DFT results

ωB97X-D3(BJ) gives gaseous TaF4(NCO)⁻ (doublet, anion of: tetrafluoro(isocyanato)tantalum) a shortest central atom–ligand distance d(Ta–F) of 1.930 angstrom, a maximum Ta–F distance (central atom to ligand) of 1.939 angstrom, a Ta-N internuclear distance of 2.065 angstrom, a minimum F-Ta-F angle of 84 deg, a largest fluorine–tantalum–fluorine bond angle of 160 deg and a narrowest F–Ta–N angle of 87 deg.